We ran r²SCAN on Sn4Ga8Be4As16H (P2, no. 3) and found that its energy of formation is -0.3 eV per atom.
We ran r²SCAN on K2Ca2(SO4)3 (P212121) and found that its density is 2.71 g/cm³, its energy above competing phases is 6 meV/atom and its cohesive energy is 4.83 eV/atom. When K2Ca2(SO4)3 (P212121) is measured, the density is 2683 kg/m³ (calcium langbeinite, orthorhombic, X-ray).
When the (103) facet of SnMgP2 (I-42d, no. 122) is calculated with r2SCAN+rVV10, the surface energy is 1.0 J/m².
When V3Ti2B2N3 (Cmmm, no. 65) is calculated with r²SCAN, the energy of formation is -1.4 eV per atom.